We ran HSE06 hybrid DFT on tetragonal scandium tantalate (ScTaO4) (I-4m2, tetragonal) (+3% uniaxial strain along [100]) and found that its computed lowest direct band-gap energy E_dir is 4.383 eV.
We ran vdW-DF on tetragonal Al2CoIr (P4/mmm, tetragonal) (on the lattice of IrRhAl2) and found that its DOS near EF (about ±0.2 eV) is 0.334 states/eV per atom, its ⟨vF⟩ is 4.100 10⁵ m/s, its spin polarization near the Fermi level is 35.89 % and its largest local magnetic moment (spin contribution) is 0.359 Bohr magnetons.
When AuGa2 (Fm-3m) is calculated with DFT (PBE), the K0 is 71 GPa.
When HfTi2NbSi8 (Amm2) (+1.5% biaxial strain in the (001) plane) is calculated with SevenNet-l3i5 (machine-learned potential), the average volume per atom is 15.3 Å³ per atom.
When hexagonal GaGdGe5Mn6 (P6mm, hexagonal) is calculated with PBE+U, the average volume per atom is 14.7 Å³ per atom.
When rocksalt cesium fluoride (at 2 GPa) is calculated with r²SCAN+rVV10, the directionally averaged hole effective mass (harmonic mean) is 1.660 m_e.
We ran DFT (PBE) on monoclinic CrHV (Cm, monoclinic) (+3% biaxial strain in the (001) plane) and found that its average volume per atom is 9.3 Å³ per atom.
We ran PBEsol+D3 on triclinic Ga8GeO16Sn (P-1, triclinic) (-3% biaxial strain in the (010) plane, other dimensions held) and found that its me* is 0.28 m_e.
When trigonal Mg2N2Zn (P-3m1, trigonal) is calculated with HSE06 hybrid DFT, the computed lowest direct band-gap energy E_dir is 1.695 eV.
When monoclinic SbSe5Ta (Pm, monoclinic) (at 12 GPa) is calculated with PET-OMat-S (machine-learned potential), the average volume per atom is 22.3 Å³ per atom.
We ran rev-vdW-DF2 on SnPb3S4 (Pm) and found that its avg. NN distance at the Pb site (3 neighbors) is 2.952 angstrom.
We ran MACE-MPA-0 (machine-learned potential) on high quartz (silica) (+3% biaxial strain in the (10-10) plane, other dimensions held) and found that its energy difference ΔE with respect to the unstrained lattice is 24.24 meV/atom and its average in-plane stress (σxx + σyy)/2 (tensile > 0) is 8.795 GPa.
When rhombohedral Ge3Si (R3m, rhombohedral) (-2.4% biaxial strain in the (11-20) plane) is calculated with DFT (PBE), the lowest q = 0 optical phonon frequency ν_opt (minus sign if imaginary) is 62.54 cm⁻¹.
When orthorhombic Be3O4Zn (Amm2, orthorhombic) is calculated with r2SCAN meta-GGA, the computed bandgap is 4.23 eV.
We ran DFT (PBE) on W2CoNi (Fm-3m) (at 6 GPa) and found that its computed bandgap is 0.00 eV.
We ran DFT (PBEsol) on cubic HfO4Sn (F-43m, cubic) and found that its ε(0) is 3.9.